Computed values

With r2SCAN+rVV10, we obtain for neutral Cl on the Br site (Cl_Br) (site 1 of 2) in ReCl2Br2 (Immm, no. 71) (30-atom cell) a net spin moment of the cell of 0.000 μB and a largest spin moment on one atom of 1.206 μB.
Calculations on neutral Ag on the Al site (Ag_Al) (site 3 of 3) in YAg7Al5 (C2, no. 5) (26-atom cell) with PBEsol yield a density of states within about 0.4 eV of the Fermi level of 0.328 states/eV per atom.
With LDA, we obtain for a Br-on-N substitution (Br_N) in hexagonal Co3N (1 in 6) (remark: doubtful) a substitution energy of 5.49 eV.
With PET-OMAD-S (machine-learned potential), we obtain for Mg2Ru2P (P4/mbm) an elastic constant C44 of 39.88 GPa, a Poisson's ratio (Hill average) of 0.304, a longitudinal speed of sound in a polycrystal of 5.953 km/s, a transverse speed of sound in a polycrystal of 3.158 km/s and an elastic Debye temperature of 420.8 K.
With PBEsol, we obtain for Sc3TiIr4 (P4/mmm) a density of states within about 0.2 eV of the Fermi level of 0.465 states/eV per atom.
With r²SCAN, we obtain for MgZnVO4 (Imma, no. 74) (remark: doubtful: the cell and its end members may not have kept one structure) an energy of mixing from Mg2VO4 and Zn2VO4 in the Fd-3m structure of -8.323 meV/atom.
With vdW-DF-C09, we obtain for BaHfS3 (R-3c, no. 167) a calculated band gap of 1.07 eV.
Calculations on TiTa2Se4 (C2/m, no. 12) with PET-OMat-S (machine-learned potential) yield a volume of 19.8 Å³ per atom.
Calculations on TaIrRhCo (P-1, no. 2) with SevenNet-l3i5 (machine-learned potential) yield a bulk modulus of 266 GPa.
With r²SCAN, we obtain for Y3AsS2(100) (Immm, no. 71) (7.9 Å film) a calculated band gap of 0.00 eV.
With PBEsol+D3, we obtain for Sr3AsSb (Pmmn, no. 59) an elastic Debye temperature of 221.2 K.
Calculations on the (110) surface of Y2ScZn (P4mm) (7.3 Å film) with r2SCAN+SOC (remark: doubtful: it includes the strain energy of another functional's geometry) yield a surface energy of 1.09 J/m².
Calculations on a Sc-on-Zr substitution (Sc_Zr) in Zr2Ti3CrN6 (P-1, no. 2) (1 in 4) with GAM yield a density of states within about 0.4 eV of the Fermi level of 0.436 states/eV per atom, a spin polarisation near the Fermi level of 1.47 %, a net spin moment of the cell of 3.948 μB and a largest spin moment on one atom of 2.560 μB.
Calculations on an O-on-Cl substitution (O_Cl) in Rb2AgCoCl6 (Fm-3m, no. 225) (1 in 24) with MS1 (remark: doubtful: the run may have ended in a false, metastable or unconverged electronic or spin state) yield a net spin moment of the cell of 9 μB and a largest spin moment on one atom of 2.300 μB.
With BEEF-vdW, we obtain for In2Al2PSb3(010) (Cm, no. 8) (8.7 Å film) (remark: doubtful: it includes the strain energy of another functional's geometry) a surface energy of 0.49 J/m².
Calculations on Sr2ScTiO6 (Fm-3m) with vdW-DF-cx yield a formation energy of -3.36 eV per atom.
With r2SCAN-L, we obtain for a neutral O-site vacancy (v_O) (3-fold site) in NiVO4 (C2/c, no. 15) (36-atom cell) a net spin moment of the cell of 8 μB and a largest spin moment on one atom of 1.235 μB.
Calculations on an In-on-Zn substitution (In_Zn) (10-fold site) in LuZn12 (C2/m, no. 12) (1 in 24) with r2SCAN+D3(BJ)-ATM yield a density of states within about 0.4 eV of the Fermi level of 0.197 states/eV per atom.
Calculations on a neutral Mn-site vacancy (V_Mn) in MnPd2Ga (P4/mmm, no. 123) (32-atom cell) with HSE06 yield a density of states within about 0.4 eV of the Fermi level of 0.264 states/eV per atom, a spin polarisation near the Fermi level of -9.68 %, a net spin moment of the cell of 32.98 μB and a largest spin moment on one atom of 4.432 μB.
With r²SCAN, we obtain for Nb5W4(100) (I4/mmm, no. 139) (9.7 Å film) (remark: doubtful) a density of states within about 0.2 eV of the Fermi level of 0.905 states/eV per atom.
With PBEsol, we obtain for the (101) surface of CaV2Ga4 (I4/mmm) (12.1 Å film) a surface energy of 1.55 J/m².
With HSE06, we obtain for Y3Au2Ga(110) (P4/mmm, no. 123) (10.0 Å film) a work function of 3.49 eV.
Calculations on neutral Ba on the As site (Ba_As) in Ba2As (Fm-3m, no. 225) (24-atom cell) with LDA yield a density of states within about 0.4 eV of the Fermi level of 0.879 states/eV per atom.
Calculations on TaCuZn2(110) (P4mm, no. 99) (7.9 Å film) with PBEsol yield a work function of 4.44 eV.